Task: estimate the PBE result for GdCrAlB6 (Imm2).
Answer: shear modulus of elasticity 163 GPa and Young modulus 385 GPa

Task: estimate the r2SCAN result for NaGdSe2 (R-3m).
Answer: shear modulus of elasticity 27 GPa and Young modulus 66 GPa

Q: What does r2SCAN give for YFe4Ge2 (P4_2/mnm)?
A: The shear modulus of elasticity is 32 GPa and the Young modulus is 87 GPa.

Task: estimate the r2SCAN result for alpha-lithium boron nitride.
Answer: shear modulus of elasticity 51.6 GPa and Young modulus 126 GPa

Task: estimate the r2SCAN result for Cs2TlRhF6 (Fm-3m).
Answer: shear modulus of elasticity 16 GPa and Young modulus 42 GPa

Q: What does r2SCAN+rVV10 give for CsCdSbTe3 (Cmcm)?
A: The shear modulus of elasticity is 15 GPa and the Young modulus is 36 GPa.

Task: estimate the r2SCAN result for Ni3CuAl2 (P-3m1).
Answer: shear modulus of elasticity 45 GPa and Young modulus 124 GPa

Task: estimate the r2SCAN result for ZrPSe (Immm).
Answer: shear modulus of elasticity 53 GPa and Young modulus 131 GPa

Task: estimate the PBE result for MgTi3N (Pm-3m).
Answer: shear modulus of elasticity 83 GPa and Young modulus 207 GPa

Q: What does r2SCAN give for CsSiON (Pca2_1)?
A: The shear modulus of elasticity is 26 GPa and the Young modulus is 62 GPa.

Task: estimate the r2SCAN+rVV10 result for tellurium trioxide (TeO3) (R-3c).
Answer: shear modulus of elasticity 117 GPa and Young modulus 265 GPa

Q: What does PBE give for ZrRhGa (P-62m)?
A: The shear modulus of elasticity is 41.9 GPa and the Young modulus is 115 GPa.

Task: estimate the r2SCAN+rVV10 result for thallium tantalum selenide (Tl3TaSe4) (I-43m).
Answer: shear modulus of elasticity 7.8 GPa and Young modulus 21.2 GPa

Q: What does r2SCAN give for HfPd6Tl (P-6m2)?
A: The shear modulus of elasticity is 52 GPa and the Young modulus is 142 GPa.

Q: What does PBE give for Cu3O4 (Fd-3m)?
A: The shear modulus of elasticity is 44 GPa and the Young modulus is 121 GPa.

Q: What does r2SCAN give for V4Os3Si (Im-3m)?
A: The shear modulus of elasticity is 117 GPa and the Young modulus is 301 GPa.

Q: What does r2SCAN give for Ru2B (P6_3/mmc)?
A: The shear modulus of elasticity is 160 GPa and the Young modulus is 410 GPa.

Task: estimate the r2SCAN+rVV10 result for phosphorus pentoxide (P2O5) (C2).
Answer: shear modulus of elasticity 28.7 GPa and Young modulus 70.2 GPa
In experiments on P2O5 (amorphous), the shear modulus is 12.1 GPa and the Young's modulus is 31.3 GPa (293 K).

Task: estimate the PBE result for LaGdCu7 (Cmc2_1).
Answer: shear modulus of elasticity 26.7 GPa and Young modulus 73 GPa

Task: estimate the r2SCAN+rVV10 result for Rh2IrZn5 (Pnma).
Answer: shear modulus of elasticity 52 GPa and Young modulus 143 GPa

Q: What does r2SCAN+rVV10 give for copper germanium telluride (Cu2GeTe3) (Imm2)?
A: The shear modulus of elasticity is 25 GPa and the Young modulus is 66 GPa.

Task: estimate the PBE result for Zr2Be4H3 (P-6m2).
Answer: shear modulus of elasticity 110 GPa and Young modulus 260 GPa

Q: What does r2SCAN+rVV10 give for ZrOTe (P4/nmm)?
A: The shear modulus of elasticity is 37 GPa and the Young modulus is 92 GPa.

Task: estimate the r2SCAN result for PtHgGa (P4/nmm).
Answer: shear modulus of elasticity 12.5 GPa and Young modulus 36 GPa